When the (20-1) surface of Zn4Si10O23F2 [P1] is calculated with r2SCAN meta-GGA (remark: perhaps lowered by a distortion), the specific surface energy is 1.11 J/m².

When the (150) surface of Cd2GaSbS2 [Cmc21] is calculated with r2SCAN+rVV10, the specific surface energy is 0.54 J/m².